Computed values

formula & space group & method & remark & energy of mixing ΔE$_{mix}$ (reference states: ScInO$_{3}$ and ScAlO$_{3}$, both in space group R3c) [meV/atom] \\
\hline
InAlSc$_{2}$O$_{6}$ & No. 146 & B3LYP & doubtful: it includes the strain energy of another functional's geometry & 22.90 \\